DFT results

formula, symmetry, system, functional, E_vac − E_F [eV]
CeCu2Zn3, P6/mmm, "(10-11) surface, ending in half a plane of Zn over Cu", DFT (r2SCAN), 3.96
tetragonal BaAu3Ge, P4/nmm, "(201) surface, terminated by Ge over Au", DFT (r2SCAN), 3.40
La8Ir5Pd, I-4, "(101) surface, ending in Ir over La and 2 La", DFT (r2SCAN), 2.81
tetragonal Ti3B2, P4/mbm, "(110) surface, terminated by 2 Ti over Ti", DFT (r2SCAN), 3.19
rhombohedral Nb2W3Mo2, R-3m, "(0001) surface, terminated by Nb over W", DFT (r2SCAN), 3.41
tetragonal CaMnSn, P4/nmm, "(100) surface, terminated by a half layer of CaMnSn over CaMnSn", DFT (r2SCAN), 3.73
CaNbO3, Pnma, "(010) surface, ending in O over Nb", DFT (r2SCAN), 2.06
Na2Ti2Sb2O, I4/mmm, "(103) surface, ending in TiO over Sb", DFT (r2SCAN), 3.17
cubic ScTiRu2, Fm-3m, "(100) surface, terminated by 2 Ru over ScTi", DFT (r2SCAN), 4.13
tetragonal Gd5In3O, I4/mcm, "(001) surface, terminated by a half layer of Gd over GdIn2", DFT (r2SCAN), 2.54
tetragonal Fe2NiPdN, P4/mmm, "(110) surface, terminated by a half layer of Fe over NiPdN", DFT (r2SCAN), 4.37
rhombohedral Sc2Co3Ir, R-3m, "(01-12) surface, terminated by 2 Co over Sc", DFT (r2SCAN), 4.06
orthorhombic Y3Zn9Al2, Immm, "(011) surface, terminated by Zn over YZnAl", DFT (r2SCAN), 3.84
CaNi5Ge3, P4/mbm, "(001) surface, ending in Ca over Ge", DFT (r2SCAN), 2.39
tetragonal Zr3Ga2, P4/mbm, "(110) surface, terminated by a half layer of Ga over Zr", DFT (r2SCAN), 3.81
tetragonal BiIn3Te2, I4/mmm, "(101) surface, terminated by In over Te, In and Te", r2SCAN+rVV10, 4.39